DFT results

TASK predicts that near-interface oxygen vacancy in a-HfO₂/a-InGaZn₄O₇ (0.9 Å from interface 2 in a-InGaZn₄O₇, coordinated by 1 Hf, 1 In and 2 Zn) (remark: one site in one model; the glass itself may hold the carrier; a nearby site is lower; a lower state of another sort isn't counted; not converged with the cell's size; a lower structure may be missing; the same calculation in HSE06 missed its lab check) has a (+2/+1) charge transition level above the a-InGaZn₄O₇ VBM of 0.42 eV.
DFT-r2SCAN gives an O-vacancy defect with NH added, near the a-Al₂O₃/a-InGaZn₄O₇ heterointerface (depth in a-Al₂O₃ = 0.1 Å, relative to interface 1) (remark: one site in one model; a metastable level in HSE06; the passivant doesn't stay bonded at the defect; the same calculation in HSE06 missed its lab check) a (+1/0) charge transition level above the a-InGaZn₄O₇ VBM of 0.21 eV.